{"compound": "KClF", "space_group": "I4/mmm", "method": "HSE06", "highest zone-centre vibration of the computed cell [cm⁻¹]": 495.8}
{"compound": "BaSrNi2O6", "space_group": "Fm-3m", "method": "PBEsol", "remark": "doubtful: the cell and its end members may not have kept one structure", "energy of mixing from SrNiO3 and BaNiO3 in the Pm-3m structure [meV/atom]": 5.386}
{"compound": "InGa4P5", "space_group": "R3m", "system": "+1% uniaxial strain along [0001]", "method": "GFN1-xTB (tight binding)", "volume [Å³/atom]": 23}
{"compound": "BaMoSe4", "space_group": "I41/a", "method": "PET-OMat-S (machine-learned potential)", "formation energy [eV/atom]": -0.8}
{"compound": "KRb2Sc3Te6", "space_group": "Cm", "method": "WC", "remark": "doubtful: it includes the strain energy of another functional's geometry", "energy of mixing from RbScTe2 and KScTe2 in the R3m structure [meV/atom]": 1.766}
{"compound": "Al3Ga2As5", "space_group": "Imm2", "method": "r2SCAN", "lattice constant a [Å]": 4.016, "lattice constant b [Å]": 20.07, "lattice constant c [Å]": 5.668, "density [g/cm³]": 4.326, "mean distance to the nearest neighbour [Å]": 2.456, "mean distance from Al to its 4 nearest neighbours [Å]": 2.456}
{"compound": "In8N5P3", "space_group": "P3m1", "method": "PET-OMat-S (machine-learned potential)", "formation energy [eV/atom]": 0.1}
{"compound": "B19 TiPt", "space_group": "Pmma", "method": "LDA", "density of states within about 0.2 eV of the Fermi level [states/eV per atom]": 1.006, "mean Fermi velocity [10⁵ m/s]": 3.439}
{"compound": "spinel MgTi2O4", "method": "LDA", "density of states within about 0.4 eV of the Fermi level [states/eV per atom]": 0.582}
{"compound": "TaNbAs4", "space_group": "Cm", "system": "-1.5% uniaxial strain along [001]", "method": "GAM", "energy relative to the unstrained cell [meV/atom]": 3.118, "uniaxial stress, positive in tension [GPa]": -3.391}
{"compound": "CoPt5Fe2", "space_group": "I4/mmm", "method": "PBEsol", "density of states within about 0.2 eV of the Fermi level [states/eV per atom]": 0.815, "spin polarisation near the Fermi level [%]": -38.67, "shear modulus (Hill average) [GPa]": 111.5, "Young's modulus (Hill average) [GPa]": 291.1, "elastic constant C11 [GPa]": 438.1, "elastic constant C12 [GPa]": 127.2}
{"compound": "RbAgTe", "space_group": "P63/mmc", "method": "GAM", "elastic constant C13 [GPa]": 7.63, "elastic constant C33 [GPa]": 22.32, "elastic constant C44 [GPa]": 7.87, "Poisson's ratio (Hill average)": 0.254, "longitudinal speed of sound in a polycrystal [km/s]": 2.675, "transverse speed of sound in a polycrystal [km/s]": 1.536}